compound; symmetry; case; theory; remark; result
CaLa2Pd3; P4/mmm; -; mBEEF; -; average DOS within approximately ±0.4 eV of the Fermi level 0.553 states/eV per atom
Sc2Co3Ga; #166; at p = 2.5 GPa; HSE03; -; lowest zone-center optical phonon frequency (negative if imaginary) 96.91 cm-1
AgZnGaAl2; #107; -; r2SCAN-L; doubtful: it includes the strain energy of another functional's geometry; E_form 0.09 eV/atom
NbW; #65; -; BLYP; -; atomic volume 17.6 A^3/atom
ordered Hf0.5Zr0.5Ni2B2; #65; under +2.4% shear between [001] and [010]; PBEsol; -; "average DOS within approximately ±0.2 eV of the Fermi level 0.537 states/eV per atom; strain energy 3.135 meV atom⁻¹; shear stress 4.221 GPa"
ordered CaHg0.5Zn0.5S2; #160; -; PET-MAD-S 1.6+D3(BJ) (machine-learned potential); -; atomic volume 26.3 A^3/atom
ordered Mg0.5Zn0.5GeAs2; #7; -; HSE06; -; "mass density 4.662 g cm⁻³; avg. NN distance r_NN 2.454 Å; unit-cell parameter a 6.669 Å; lattice parameter b 6.977 Å; unit-cell parameter c 10.55 Å; conventional-cell β 129.1 degrees"
Ga2Al5P4Bi3; #160; -; PET-MAD-S 1.6 (machine-learned potential); -; atomic volume 25.0 A^3/atom
La2MnCo3Ge4; #21; -; r²SCAN; doubtful: the cell and its end members may not have kept one structure; formation energy referenced to the I4/mmm phases of LaMn2Ge2 and LaCo2Ge2 11.36 meV atom⁻¹
Zr3MoIn2C2; #156; -; r²SCAN; -; atomic volume 17.3 A^3/atom
ordered TiPdGe0.5Si0.5; #160; (0001)-plane biaxial strain: +2.4%; PBEsol; -; atomic volume 17.2 A^3/atom
Ga3PAsSb; Cm; -; PBEsol; without LO-TO splitting; highest Γ-point phonon frequency 348 cm-1